Calculated properties

Pb2Sn2HgS5 (Cm), Cm-ordered, unlike-pair fraction 50% | mBEEF (remark: doubtful: it includes the strain energy of another functional's geometry) | energy per atom referenced to the Cm-ordered phase with 14% unlike pairs: -2.628 meV atom⁻¹